First-principles data

hexagonal CuAl (P-6m2), substitutional lead on the copper site (PbCu), 1-in-18 replacement by AM05 (remark: doubtful: it includes the strain energy of another functional's geometry) -> substitution energy 3.02 eV
Y3In2Al2GaN8 (Cm), Ti substituting for Y (site 3 of 3), 1 in 6 by r²SCAN+D3(BJ) -> substitution energy 0.15 eV
rhombohedral ScAlAs2 (R-3m), substitutional zinc on the aluminum site (ZnAl), 1-in-7 replacement by DFT (PBE) -> substitution energy 0.66 eV
monoclinic Ge3Sb2Se6 (Cm), substitutional cadmium on the antimony site (CdSb) (site 1 of 2), 1-in-6 replacement by rVV10 -> substitution energy -0.97 eV
InGaO3 (P1), Hg substituting for Ga (4-fold site), 1 in 6 by rSCAN (remark: doubtful: it includes the strain energy of another functional's geometry) -> substitution energy 5.82 eV
trigonal WMo3Se2Te6 (P3m1), substitutional arsenic on the tellurium site (AsTe) (site 4 of 6), 1-in-18 replacement by PET-MAD-S 1.6 (machine-learned potential) (remark: doubtful: it includes the strain energy of another functional's geometry) -> substitution energy 0.15 eV
alpha-CuInSe2, substitutional zinc on the indium site (ZnIn), 1-in-8 replacement by DFT (PBEsol) -> substitution energy 0.02 eV
willemite-II Si3N4, substitutional indium on the silicon site (InSi), 1-in-12 replacement by RPBE (remark: doubtful: it includes the strain energy of another functional's geometry) -> substitution energy 4.36 eV
alpha-Li2O, substitutional lead on the lithium site (PbLi), 1-in-16 replacement by r²SCAN+D3(BJ) (remark: doubtful: it includes the strain energy of another functional's geometry) -> substitution energy 7.58 eV
hexagonal ordered W0.5Mo0.5N (P63/mmc), substitutional zirconium on the tungsten site (ZrW), 1-in-8 replacement by DFT (PBE) -> substitution energy -2.69 eV
trigonal MgGeN2 (P3m1), substitutional silicon on the germanium site (SiGe), 1-in-9 replacement by DFT-LDA (remark: doubtful: it includes the strain energy of another functional's geometry) -> substitution energy -1.98 eV
Co3PdGeSi3 (R3), Zn substituting for Ge, 1 in 4 by DFT (PBEsol) -> substitution energy -0.53 eV
tetragonal ordered Hf0.5Ti0.5Ga2 (I-4m2), substitutional indium on the gallium site (InGa) (next to 6 Ga, 2 Hf and 4 Ti), 1-in-16 replacement by DFT (PBE) (remark: doubtful: it includes the strain energy of another functional's geometry) -> substitution energy 0.72 eV
rhombohedral GeSb2Se2Te2 (R3m), substitutional bismuth on the antimony site (BiSb) (site 2 of 2), 1-in-8 replacement by LAK (remark: doubtful: it includes the strain energy of another functional's geometry) -> substitution energy -0.32 eV
monoclinic ordered Mg0.375Zn0.625O (Cm), substitutional silver on the zinc site (AgZn) (site 4 of 4), 1-in-10 replacement by r²SCAN+D3(BJ) -> substitution energy 4.29 eV
tetragonal PtO, substitutional gold on the platinum site (AuPt), 1-in-16 replacement by SevenNet-0 (machine-learned potential) -> substitution energy 0.64 eV
monoclinic Ge3Si2C (Cm), substitutional gallium on the germanium site (GaGe) (next to 1 C), 1-in-18 replacement by optB86b-vdW (remark: doubtful: it includes the strain energy of another functional's geometry) -> substitution energy -0.34 eV
hexagonal ordered Si0.5Ge0.5 (P-6m2), substitutional aluminum on the silicon site (AlSi) (next to 4 Si), 1-in-36 replacement by revPBE (remark: doubtful: it includes the strain energy of another functional's geometry) -> substitution energy 0.20 eV
orthorhombic ordered Si0.125Ge0.875 (Amm2), substitutional gallium on the germanium site (GaGe) (site 4 of 5), 1-in-28 replacement by rSCAN (remark: doubtful: it includes the strain energy of another functional's geometry) -> substitution energy 0.07 eV
Cd3Hg3S5Se (P3m1), Ga substituting for Hg (site 2 of 3), 1 in 9 by SCAN (remark: doubtful: it includes the strain energy of another functional's geometry) -> substitution energy -0.81 eV
hexagonal ordered Ge1.5Si1.5N4 (P-6), substitutional oxygen on the nitrogen site (ON) (next to 3 Si), 1-in-16 replacement by MACE-MPA-0 (machine-learned potential) -> substitution energy -1.95 eV
B2 ScAg (Pm-3m), Zr substituting for Sc, 1 in 16 by DFT (PBE) -> substitution energy 0.76 eV
NbRu3 (P4/mmm), Ni substituting for Ru (site 2 of 2), under -1.6% of biaxial strain in the (001) plane, 1 in 24 by PET-OMat-S (machine-learned potential) -> substitution energy -0.37 eV
calcite-type SrCO3, substitutional cadmium on the strontium site (CdSr), 1-in-8 replacement by SevenNet-l3i5+D3(BJ) (machine-learned potential) -> substitution energy 4.85 eV
rhombohedral ordered CdS0.5Se0.5 (R3m), substitutional antimony on the selenium site (SbSe), 1-in-7 replacement by DFT (PBE) -> substitution energy 2.31 eV
CaHgBi (F-43m), Cd substituting for Hg, 1 in 8 by DFT (PBEsol) -> substitution energy 0.27 eV
pyrochlore La2Hf2O7 (Fd-3m), N substituting for O (next to 4 La), 1 in 28 by MACE-MPA-0 (machine-learned potential) -> substitution energy 4.72 eV
orthorhombic ordered InP0.25As0.75 (Pmm2), substitutional sulfur on the arsenic site (SAs) (site 1 of 2), 1-in-12 replacement by revPBE (remark: doubtful: it includes the strain energy of another functional's geometry) -> substitution energy -0.05 eV
monoclinic ordered In0.6Al0.4P (Cm), substitutional germanium on the phosphorus site (GeP) (site 4 of 5), 1-in-15 replacement by PET-MAD-S 1.6 (machine-learned potential) -> substitution energy 1.94 eV
zinc-blende GaN, substitutional silicon on the gallium site (SiGa), 1-in-16 replacement by DFT (PBEsol) -> substitution energy -0.09 eV
monoclinic ordered Zr0.25Ti0.75O2 (Cm), substitutional chlorine on the oxygen site (ClO) (site 1 of 8), 1-in-24 replacement by DFT (PBEsol) -> substitution energy 3.02 eV
rhombohedral ordered Hg0.5Zn0.5Se (R3m), substitutional aluminum on the mercury site (AlHg), biaxially strained by -1% in the (0001) plane ({111} in cubic notation), substituted fraction 1/7 by DFT-LDA (remark: doubtful: it includes the strain energy of another functional's geometry) -> substitution energy -0.94 eV